First-principles data

formula; space group; functional; result
InAlS2; R-3m; SevenNet-0 (machine-learned potential); volume 20.7 Å3/atom
tetragonal Ta4Os2NiPdSn4; I-4; HSE; "unit cell dimension a 6.139 Å; cell length c 12.27 Å; D_calc 12.53 g/cm3; mean nearest-neighbour distance 2.610 Å; shortest bond length from Pd to its first coordination sphere 2.665 Å; maximum distance from Pd to its first-shell neighbors 2.705 Å"